| Formula | Space group | System | Functional | Remark | Result |
|---|---|---|---|---|---|
| NaHg2AlS4 | I-42m | - | PET-OMat-S+D3(BJ) (machine-learned potential) | - | elastic constant C44 20.31 GPa; Poisson's ratio (Hill average) 0.379; longitudinal speed of sound in a polycrystal 3.579 km/s; transverse speed of sound in a polycrystal 1.579 km/s; elastic Debye temperature 184.3 K |
| AlIn3P4 | P-43m, no. 215 | -2% uniaxial strain parallel to [111] | DFT (PBEsol) | doubtful | static dielectric constant 13 |
| LuHfGe4 | Pm, no. 6 | - | DFT (r2SCAN) | - | lattice constant a 3.849 Å; lattice constant b 3.776 Å; lattice constant c 8.003 Å; density 9.471 g/cm³; mean distance to the nearest neighbour 2.683 Å; β of the conventional cell 103.9 ° |
| HfSn3O8 | C222, no. 21 | - | hybrid DFT (HSE06) | - | calculated smallest direct gap 4.280 eV |